Computed values

Task: estimate the DFT-r2SCAN result for an O atom (bonded to 1 In and 2 Zn; 2.85 Å from the defect) at an O vacancy holding two H (charge 0; as two H on metals; the missing O was bonded to 1 Ga and 2 Zn; nearest metals Ga at 1.8 Å, Zn at 2.0 Å, Zn at 2.8 Å, In at 2.9 Å and Ga at 3.7 Å) in low-density a-InGaZnO4 model with ρ = 4.75 g·cm⁻³ (remark: such values missed their lab check; a learned potential made the glass).
Answer: C_Q (e²qQ/h) of ¹⁷O 5.56 MHz and asymmetry parameter η of the electric field gradient tensor 0.40